First-principles data

| formula | space group | system | theory | remark | result |
|---|---|---|---|---|---|
| CoNiSi | Pnma | (100) face, Co termination above Ni | r2SCAN | - | mean in-plane tensile surface stress 0.2 N/m |
| polar orthorhombic hafnium(IV) oxide | Pca21 | Sc–vacancy complex (Sc_Hf–V_O) | HSE06 | - | charge-state transition level (+1/+2) referenced to the VBM 0.40 eV; charge-state transition level (+1/+2) under the CBM 5.69 eV; charge-state transition level (0/+1) referenced to the VBM 4.08 eV; charge-state transition level (0/+1) under the CBM 2.00 eV; charge-state transition level (-1/0) referenced to the VBM 4.32 eV; charge-state transition level (-1/0) under the CBM 1.76 eV |
| Zr3Cu | P4/mmm | (001) face, Zr termination above Zr and Cu | r2SCAN | - | work function Φ 3.7 eV |
| wurtzite aluminium nitride | - | Li–Y complex (Li_Al–Y_Al) | HSE06 | - | pairing energy ((Li_Al–Y_Al)⁻¹ from Li_Al⁻¹ + Y_Al⁰, positive = bound) 0.29 eV; pairing energy ((Li_Al–Y_Al)⁻² from Li_Al⁻² + Y_Al⁰, positive = bound) 0.18 eV |
| Ba3Sn2P4 | P21/c | P vacancy, site 4e at 0.07 0.68 0.2, in the growth that favours it most | r2SCAN+rVV10 with HSE06 band edges | further charges may be stable | formation energy (E_F = E_g/2) 0.62 eV |
| bixbyite In2O3 | Ia-3 | W on In's site next to interstitial O | HSE06 | - | spin magnetic moment in the +3 charge state 0 Bohr magnetons; spin magnetic moment in the +1 charge state 0 Bohr magnetons |
| YCuP2 | P4/nmm | (001) face, a half layer of P termination above Y | r2SCAN | - | work function Φ 5.3 eV |
| cubic dysprosium sesquioxide | - | substitutional Ca impurity at the Dy site (Ca_Dy), 8a position with (x, y, z) = (0, 0, 0) | r2SCAN with HSE06 band edges | further charges may be stable; 4f levels left out | charge-state transition level (-1/0) referenced to the VBM 0.98 eV; charge-state transition level (-1/0) under the CBM 4.51 eV |
| B-ditantalum pentoxide | - | Co interstitial (Co_i) | r2SCAN with HSE06 band edges | further charges may be stable | 300 K emission peak width (FWHM) for capture of a VBM hole by the +1 charge state 0.59 eV |
| Ag2BiSbSe4 | Imma | substitutional F impurity at the Se site (F_Se), on the 8i (0.24, 0.25, 0.0) site | HSE06 | - | charge-state transition level (0/+1) referenced to the VBM 0.66 eV; charge-state transition level (0/+1) under the CBM 0.00 eV |
| Zr8ON2 | C2/m | (110) surface, ending in O over Zr and, on the other side, ending in Zr over Zr and Zr | r2SCAN | - | mean surface excess energy per unit area 2.06 J m-2; mean direction-averaged surface stress (tensile positive) 2.1 N/m |
| MnSiF6 (manganese fluosilicate) | R-3 | (10-14) face, F termination above F and MnSiF2, from the bulk band edges | HSE06 | - | electron affinity 2.4 eV |